Calculated properties

Zn₄Te₂SSe (Amm2) by LDA → mh* (harmonic average over directions) 0.220 m_0, mixing energy relative to Zn₄S₃Se and Zn₄Te₃Se in the Amm2 structure 29.58 meV per atom
Ga₄TeSe₃ (Cm) by GLLB-SC → mh* (harmonic average over directions) 0.314 m_0
GaAl5Sb4As2 (Pm) by PBE → mh* (harmonic average over directions) 0.154 m_0, mixing energy relative to GaAl₅As₆ and GaAl₅Sb₆ in the Pmm2 structure 16.46 meV per atom
CdMgTe₂ (P4̄m2) by RPBE → mh* (harmonic average over directions) 0.305 m_0
Lu₂Si₄TaNbO₁₆ (P4̄m2) by PBE → mh* (harmonic average over directions) 2.484 m_0
AlNbO₄ (Pbcn) by r²SCAN+rVV10 → mh* (harmonic average over directions) 1.468 m_0, Hill-averaged shear modulus GH 123.6 GPa, Hill-averaged Young's modulus 319.2 GPa, Voigt-Reuss-Hill Poisson ratio ν_VRH 0.292, longitudinal wave speed cL in a polycrystal 9.078 km s⁻¹
HfZrBr₄Cl₄ (P2) by PBE+D3(BJ) (remark: doubtful) → mh* (harmonic average over directions) 1.614 m_0
Ga₂ScAs₃ (Cm) by PBE → mh* (harmonic average over directions) 0.177 m_0
Al₂InGa₃N₆ (P31m) by AM05 → mh* (harmonic average over directions) 0.489 m_0
ZnCdSn₂O₆ (R3) by PBEsol → mh* (harmonic average over directions) 2.404 m_0, mixing energy relative to CdSnO₃ and ZnSnO₃ in the R3̄ structure 8.391 meV per atom
NaLaZn2Cd2P4 (Pm) by PBEsol → mh* (harmonic average over directions) 0.273 m_0, mixing energy relative to NaLaCd₄P₄ and NaLaZn₄P₄ in the P2/m structure 36.54 meV per atom
MgZnCd2O4 (Cmc21) by r²SCAN+rVV10 → mh* (harmonic average over directions) 0.640 m_0
W2MoS3Se3 (Cm) by PBE+D3(BJ) → mh* (harmonic average over directions) 0.788 m_0
Sc3Al2N5 (Immm) by LDA → mh* (harmonic average over directions) 0.411 m_0
Zn₈S₆SeTe (Cm) by PBE → mh* (harmonic average over directions) 0.349 m_0
Cu4Zn2ZrGeS8 (Amm2) by PBE → mh* (harmonic average over directions) 0.466 m_0
Pb₃SnI₈ (P2/m) by PBE+D3 → mh* (harmonic average over directions) 1.025 m_0
HfTiS₄ (P2/m), freestanding sheet, layer count 1 by r²SCAN → mh* (harmonic average over directions) 0.216 m_0
AlInPAs (Pm) by RPBE → mh* (harmonic average over directions) 0.210 m_0
GaAl₂PSbAs (P1) by PBEsol+D3 → mh* (harmonic average over directions) 0.213 m_0
ZrSiN₂O (Cm) by PBEsol → mh* (harmonic average over directions) 1.427 m_0
In3Al2As5 (Imm2) by PBEsol → mh* (harmonic average over directions) 0.082 m_0, Hill-averaged shear modulus GH 31.27 GPa, Hill-averaged Young's modulus 80.30 GPa, largest normal-mode wavenumber at the simulation cell's Brillouin-zone center 342.2 cm^-1, Voigt-Reuss-Hill Poisson ratio ν_VRH 0.284, hardness (Vickers, empirical estimate) 4.722 GPa
Mg2Bi3SbO12 (Cmm2) by r²SCAN+D3(BJ) → mh* (harmonic average over directions) 1.619 m_0, mixing energy relative to MgBi₂O₆ and MgSb₂O₆ in the P42/mnm structure 3.461 meV per atom
Zn₄CdS₄Se (Cm) by r²SCAN → mh* (harmonic average over directions) 0.393 m_0, mixing energy relative to Cd₅S₄Se and Zn₅S₄Se in the Imm2 structure 8.907 meV per atom
YLuCl₆ (C2) by LDA → mh* (harmonic average over directions) 1.384 m_0
Sn3ZnO4 (Pmm2), sheet, 2 layers by PBE+D3(BJ) → mh* (harmonic average over directions) 0.732 m_0
Ga₂Al₃As₄Sb (R3m) by PBE+D3 (remark: doubtful: the gap is so narrow that the bands may be inverted) → mh* (harmonic average over directions) 0.219 m_0
beta-GaS, freestanding sheet, thickness of 3 layers by r²SCAN+D3(BJ) → mh* (harmonic average over directions) 5.060 m_0
Li₂TaNbO₆ (R3) by r²SCAN → mh* (harmonic average over directions) 1.748 m_0
SnSi₂Ge₃ (I4̄m2) by GLLB-SC → mh* (harmonic average over directions) 0.073 m_0
ZnCdAl₄Se₈ (C2) by PBEsol (remark: doubtful) → mh* (harmonic average over directions) 0.405 m_0
W₂MoS₅Te (Cm), freestanding sheet, layer count 1 by GLLB-SC → mh* (harmonic average over directions) 0.530 m_0